bare monoclinic ZrO2(001), ordered monolayer of the phosphonic acid C10H6F17O3P (R-PO(OH)2 → RPO3H* + H*, R = 1H,1H,2H,2H-perfluorodecyl, H* on a surface anion)
functional: r²SCAN+rVV10 on rev-vdW-DF2 geometries
remark: not checked against measurements; the surface may rebuild to a lower form; a small difference, which magnifies errors; at one density or more, protons moved, so the layer isn't quite the equation's product; at one density or more, includes a rearrangement of the surface; at one density or more, the reference surface relaxed to a lower form
ΔE per added molecule (1.86 → 2.48 molecules/nm², ΔE < 0 favorable): -4.0 eV

bare Ag(111) surface, ordered monolayer of the carboxylic acid C7H6O2 (R-COOH → RCOO* + ½ H2, R = phenyl)
functional: r²SCAN+rVV10 on rev-vdW-DF2 geometries
remark: not checked against measurements; a small difference, which magnifies errors
ΔE per added molecule (3.47 → 3.97 molecules/nm², ΔE < 0 favorable): -1.4 eV
ΔE per added molecule (3.97 → 4.63 molecules/nm², ΔE < 0 favorable): -1.6 eV

bare Ni(111) surface, ordered monolayer of the alkyne C8H6 (R-C≡CH → RCC* + ½ H2, R = phenyl)
functional: BEEF-vdW on rev-vdW-DF2 geometries
remark: not checked against measurements; a small difference, which magnifies errors
ΔE per added molecule (3.21 → 3.85 molecules/nm², ΔE < 0 favorable): -1.8 eV
ΔE per added molecule (3.85 → 4.81 molecules/nm², ΔE < 0 favorable): -0.7 eV

unfunctionalized AlN(101̄0), ordered monolayer of the amine C12H27N (R-NH2 → RNH2*, R = dodecyl)
functional: optB88-vdW on rev-vdW-DF2 geometries
remark: not checked against measurements; a small difference, which magnifies errors; at one density or more, protons moved, so the layer isn't quite the equation's product
ΔE per added molecule (2.59 → 3.24 molecules/nm², ΔE < 0 favorable): -3.8 eV
ΔE per added molecule (3.24 → 4.32 molecules/nm², ΔE < 0 favorable): -3.5 eV

4H-SiC (0001) bearing a single OH on each uppermost Si atom, ordered monolayer of the aminosilane C15H35NOSi (O-H* + R-SiMe2(NMe2) → O-SiMe2R* + HNMe2, R = 11-hydroxyundecyl)
functional: rev-vdW-DF2
remark: not checked against measurements; on the hexagonally stacked one of this polytype's two terraces; a small difference, which magnifies errors
ΔE per added molecule (2.44 → 3.05 molecules/nm², ΔE < 0 favorable): -1.0 eV

bare Pd(111) surface, ordered monolayer of the phosphonic acid C6H7O3P (R-PO(OH)2 → RPO3H* + ½ H2, R = phenyl)
functional: optB88-vdW on rev-vdW-DF2 geometries
remark: not checked against measurements; r2SCAN+rVV10's magnetism here may be an artefact; a small difference, which magnifies errors; at one density or more, without spin, though the layer may be magnetic
ΔE per added molecule (3.81 → 4.36 molecules/nm², ΔE < 0 favorable): -0.7 eV
ΔE per added molecule (4.36 → 5.09 molecules/nm², ΔE < 0 favorable): -1.3 eV

uncovered (110) surface of SnO₂ with the rutile structure, ordered monolayer of the amine C18H39N (R-NH2 → RNH2*, R = octadecyl)
functional: r²SCAN+rVV10 on rev-vdW-DF2 geometries
remark: not checked against measurements; sensitive to the slab's thickness; a small difference, which magnifies errors
ΔE per added molecule (2.33 → 3.11 molecules/nm², ΔE < 0 favorable): -2.8 eV

bare Ir(111), ordered monolayer of the carboxylic acid C13H10O2 (R-COOH → RCOO* + ½ H2, R = biphenyl-4-yl)
functional: rev-vdW-DF2
remark: not checked against measurements; a thicker slab probably binds a little more strongly; a small difference, which magnifies errors
ΔE per added molecule (3.93 → 4.49 molecules/nm², ΔE < 0 favorable): -1.5 eV
ΔE per added molecule (4.49 → 5.24 molecules/nm², ΔE < 0 favorable): -0.8 eV

unfunctionalized RuAl(110), ordered monolayer of the phosphonic acid C4H11O3P (R-PO(OH)2 → RPO3* + H2, R = butyl)
functional: BEEF-vdW on rev-vdW-DF2 geometries
remark: not checked against measurements; r2SCAN+rVV10's magnetism here may be an artefact; a small difference, which magnifies errors; at one density or more, the molecules pull a cation off the surface, and may etch it
ΔE per added molecule (3.19 → 3.99 molecules/nm², ΔE < 0 favorable): 1.4 eV

unfunctionalized NiAl(110), ordered monolayer of the thiol C6HF5S (R-SH → RS* + ½ H2, R = pentafluorophenyl)
functional: rev-vdW-DF2
remark: not checked against measurements; a small difference, which magnifies errors
ΔE per added molecule (2.89 → 3.46 molecules/nm², ΔE < 0 favorable): -1.3 eV
ΔE per added molecule (3.46 → 4.33 molecules/nm², ΔE < 0 favorable): -0.8 eV

bare TiN(100), ordered monolayer of the sulfonic acid C8H18O3S (R-SO3H → RSO3* + ½ H2, R = octyl)
functional: BEEF-vdW on rev-vdW-DF2 geometries
remark: not checked against measurements; a small difference, which magnifies errors
ΔE per added molecule (3.20 → 3.74 molecules/nm², ΔE < 0 favorable): -1.4 eV
ΔE per added molecule (3.74 → 4.48 molecules/nm², ΔE < 0 favorable): -3.2 eV

bare rutile GeO2(110), ordered monolayer of the alcohol C12H26O (R-OH → RO* + H*, R = dodecyl, H* on a surface anion)
functional: BEEF-vdW on rev-vdW-DF2 geometries
remark: not checked against measurements; sensitive to the slab's thickness; a small difference, which magnifies errors; at one density or more, protons moved, so the layer isn't quite the equation's product
ΔE per added molecule (2.80 → 3.74 molecules/nm², ΔE < 0 favorable): -1.9 eV
ΔE per added molecule (3.74 → 4.20 molecules/nm², ΔE < 0 favorable): 1.1 eV

bare Rh(111) surface, ordered monolayer of the carboxylic acid C11H5F17O2 (R-COOH → RCOO* + ½ H2, R = 1H,1H,2H,2H-perfluorodecyl)
functional: rev-vdW-DF2
remark: not checked against measurements; a small difference, which magnifies errors
ΔE per added molecule (2.30 → 2.68 molecules/nm², ΔE < 0 favorable): -2.8 eV
ΔE per added molecule (2.68 → 3.22 molecules/nm², ΔE < 0 favorable): -0.9 eV

bare Ta(110) surface, ordered monolayer of the thiol C12H10S (R-SH → RS* + ½ H2, R = biphenyl-4-yl)
functional: rev-vdW-DF2
remark: not checked against measurements; a small difference, which magnifies errors; at one density or more, a packing with broken molecules is lower, so the layer may not last
ΔE per added molecule (3.72 → 4.35 molecules/nm², ΔE < 0 favorable): -3.3 eV

H-saturated diamond(111) with a single H bonded to each surface C atom, ordered monolayer of the alkene C6H12 (C-H* + R-CH=CH2 → C-CH2CH2R*, R = butyl)
functional: BEEF-vdW on rev-vdW-DF2 geometries
remark: not checked against measurements; a small difference, which magnifies errors
ΔE per added molecule (3.65 → 4.56 molecules/nm², ΔE < 0 favorable): -0.6 eV
ΔE per added molecule (4.56 → 5.21 molecules/nm², ΔE < 0 favorable): 0.5 eV

unfunctionalized RuO₂(110), ordered monolayer of the carboxylic acid C13H26O2 (R-COOH → RCOO* + H*, R = dodecyl, H* on a surface anion)
functional: BEEF-vdW on rev-vdW-DF2 geometries
remark: not checked against measurements; r2SCAN+rVV10's magnetism here may be an artefact; a small difference, which magnifies errors; at one density or more, not every molecule is bonded to the surface; at one density or more, protons moved, so the layer isn't quite the equation's product; at one density or more, without spin, though the layer may be magnetic
ΔE per added molecule (3.40 → 5.10 molecules/nm², ΔE < 0 favorable): -1.3 eV